Compound, Case, Functional, Remark, "lg of the substrate-to-substrate uptake rate ratio, Ru(0001) divided by Ta₂O₅, T = 150 °C"
"pair of bare Ru(0001) and, as its reference, amorphous Ta₂O₅ with 4.7 OH/nm²", "initial uptake of tricarbonyl(trimethylenemethane)ruthenium after the inhibitor trimethoxy(propyl)silane (100 Pa; a full layer wherever it stays), precursor at 10 Pa", transition-state theory on rev-vdW-DF2//r²SCAN+rVV10 (no better than guessing on published processes), "this method missed its lab check on sticking probabilities; first steps on ideal surfaces, not a film's selectivity; one patch of a glass that a learned potential made; the slab has a lower form; this approach missed its lab check on selectivity; uptake on Ru(0001) may be too high; uptake on Ta2O5 may be too high", 6.5